compound; case; functional; remark; result
freestanding (111)-oriented film of cubic ZrO2 (P-43m, 5 cation layers thick); bare, held to its symmetry; r2SCAN+rVV10; "not checked against measurements; keeps its phase only while its symmetry is held"; "average cation Bader charge in cation layer 1 (counted from the surface with the higher vacuum level) 2.68 e; average cation Bader charge in cation layer 2 (counted from the surface with the higher vacuum level) 2.70 e; average cation Bader charge in cation layer 3 (counted from the surface with the higher vacuum level) 2.70 e; average cation Bader charge in cation layer 4 (counted from the surface with the higher vacuum level) 2.70 e; average cation Bader charge in cation layer 5 (counted from the surface with the higher vacuum level) 2.68 e"
a free-standing (101) film of 8 cation layers cut from polar orthorhombic (Pca21) HfO2; polar axis c, with 1 × (O added as a peroxide) on each face per 36 Å² cell; r2SCAN+rVV10; "not checked against measurements; it may have no barrier to the lower form; only metastable"; "⟨q_Bader⟩ of cations in cation layer 1 (numbered from the surface that P points to) 2.58 e; ⟨q_Bader⟩ of cations in cation layer 2 (numbered from the surface that P points to) 2.63 e; ⟨q_Bader⟩ of cations in cation layer 3 (numbered from the surface that P points to) 2.66 e; ⟨q_Bader⟩ of cations in cation layer 4 (numbered from the surface that P points to) 2.66 e; ⟨q_Bader⟩ of cations in cation layer 5 (numbered from the surface that P points to) 2.66 e; ⟨q_Bader⟩ of cations in cation layer 6 (numbered from the surface that P points to) 2.68 e"
unsupported (100) nanosheet comprising 8 cationic layers of orthorhombic Pca21-Hf0.5Zr0.5O2; polar axis c, Hf and Zr in alternate planes, bare; r2SCAN+rVV10; not checked against measurements; "⟨q_Bader⟩ of cations in cation layer 1 (numbered from the surface that P points to) 2.59 e; ⟨q_Bader⟩ of cations in cation layer 2 (numbered from the surface that P points to) 2.66 e; ⟨q_Bader⟩ of cations in cation layer 3 (numbered from the surface that P points to) 2.67 e; ⟨q_Bader⟩ of cations in cation layer 4 (numbered from the surface that P points to) 2.67 e; ⟨q_Bader⟩ of cations in cation layer 5 (numbered from the surface that P points to) 2.67 e; ⟨q_Bader⟩ of cations in cation layer 6 (numbered from the surface that P points to) 2.67 e"